First-principles data

At the DFT-HSE06 level, Cu₃Sn₂ in C2/m shows a density of states within about 0.2 eV of the Fermi level of 0.254 states/eV per atom.
According to LAK, ScGe₂TaO₆ in Amm2 (remark: doubtful: it includes the strain energy of another functional's geometry) has an energy of formation of -2.5 eV/atom.